DFT results

hybrid DFT (HSE06) predicts that C20H16N4O16Yb2 (P-1) has a calculated Eg (monolayer) of 3.90 eV.
r2SCAN+rVV10 with HSE06 band edges predicts that a Ge_P center in AsP (C2/m) (remark: further charges may be stable) has an unpaired electron number in the q = +1 state of 0.00 and an unpaired electron number in the q = 0 state of 1.
hybrid DFT (HSE06) gives Ho on Na's site in Na2LuMoO4(PO4) (Ibca) (remark: 4f levels left out) a (+2/+1) level relative to the valence band maximum of 4.22 eV, a (+2/+1) level's depth below the conduction band minimum of 1.50 eV, a (+1/0) level relative to the valence band maximum of 4.78 eV and a (+1/0) level's depth below the conduction band minimum of 0.93 eV.
hybrid DFT (HSE06) predicts that a Va_S center in stannite Ag2CdS4Sn has a (+2/0) level relative to the valence band maximum of 0.34 eV and a (+2/0) level's depth below the conduction band minimum of 0.97 eV.